Computed values

Q: What does DFT (r2SCAN) give for tetragonal Pd6CuSn2 (P42/mnm)?
A: The net magnetization is 0.00 μB per atom.